vdW-DF3-opt2 gives In3AlSbP2As in Ima2, orthorhombic (remark: doubtful: it includes the strain energy of another functional's geometry) an energy of mixing from In3AlP3As and In3AlSb3As in the Amm2 structure of 34.27 meV/atom.